rev-vdW-DF2 gives ZnSnO3 (R3c) a mean electron effective mass of 0.16 electron masses.

rSCAN predicts that Sn2GeSiO8 (Pmmm) (remark: doubtful: it includes the strain energy of another functional's geometry) has a formation energy of -1.98 eV per atom.